Simulation summary

* AgCuPdSn intermetallic [No. 160], under 9 GPa pressure: PBEsol+D3(BJ) density of states within about 0.2 eV of the Fermi level 0.320 states/eV per atom
* PbCNi3 [Pm-3m], on the lattice of MgCNi3: DFT (r2SCAN) density of states within about 0.2 eV of the Fermi level 0.474 states/eV per atom, largest spin moment on one atom 0.000 μB
* Au3InGa2C3 [P-62m]: DFT (PBE) (remark: doubtful) density of states within about 0.2 eV of the Fermi level 0.155 states/eV per atom
* manganese tantalum nitride (MnTaN$_2$) [No. 187]: WC (remark: not the ground state) density of states within about 0.2 eV of the Fermi level 0.493 states/eV per atom, mean Fermi velocity 1.988 10⁵ m/s, spin polarisation near the Fermi level 69.49 %, largest spin moment on one atom 2.104 μB
* TaNbCo$_6$ intermetallic [No. 187], uniaxial strain ε = +1.5% along [11$\bar{2}$0]: WC density of states within about 0.2 eV of the Fermi level 0.989 states/eV per atom
* lead silicide (Pb$_3$Si) [No. 160], keeping the Sn$_3$Si lattice: LAK density of states within about 0.2 eV of the Fermi level 0.210 states/eV per atom
* LaScFe4 [F-43m]: RPBE density of states within about 0.2 eV of the Fermi level 0.962 states/eV per atom, spin polarisation near the Fermi level -43.02 %, largest spin moment on one atom 2.120 μB
* Ag$_4$CuAl$_5$ intermetallic [No. 187], under 3 GPa pressure: DFT (PBEsol) density of states within about 0.2 eV of the Fermi level 0.248 states/eV per atom